Calculated properties

Within r²SCAN+rVV10, Pm-3m PrHg(110) on Pm-3m NdHg(110) is found to have a work of separation of 1.96 J/m², a shortest distance across of 3.33 Å and a contact potential of -0.0543 eV.
a MnGa (001)/SrSnO3 (010) stack was studied in r²SCAN+rVV10, where its shortest distance across equals 1.88 Å.